r²SCAN+SOC predicts that tetragonal Pt2PdCu3 intermetallic in P4/mmm (remark: doubtful: it includes the strain energy of another functional's geometry) has a formation energy from the elements of -0.1 eV per atom.
rVV10 gives monoclinic HfVS2Se2 in C2/m a formation energy from the elements of -1.1 eV per atom.
r²SCAN+SOC gives hexagonal SrRuGe3 (strontium ruthenium germanide) in P63/mmc (remark: doubtful: it includes the strain energy of another functional's geometry) a formation energy from the elements of -0.4 eV per atom.
PET-OMat-S (machine-learned potential) predicts that Ni8Sb in I4/mmm has a formation energy from the elements of 0.0 eV per atom.
r²SCAN-L predicts that tetragonal Pd5AuCu2 intermetallic in I4/mmm (remark: doubtful: it includes the strain energy of another functional's geometry) has a formation energy from the elements of -0.1 eV per atom.
SevenNet-0 (machine-learned potential) predicts that Co4Ga3Al in P4/mmm has a formation energy from the elements of -0.4 eV per atom.
r²SCAN+D3(BJ)-ATM predicts that monoclinic GeAsSe in C2/m has a formation energy from the elements of -0.1 eV per atom.
r2SCAN gives Mn4Co6SiGe in Amm2 a formation energy from the elements of -0.3 eV per atom.
GAM predicts that monoclinic Hf4SSeTe6 in Pm (remark: doubtful: it includes the strain energy of another functional's geometry) has a formation energy from the elements of -0.4 eV per atom.
r2SCAN predicts that trigonal Zr6CO2 in P-31m has a formation energy from the elements of -1.5 eV per atom.
r2SCAN predicts that CuAgSnS2Se in P21 has a formation energy from the elements of -0.4 eV per atom.
MACE-MPA-0 (machine-learned potential) predicts that monoclinic ZrHgS2 (zirconium mercury sulfide) in C2/c (remark: doubtful) has a formation energy from the elements of -1.1 eV per atom.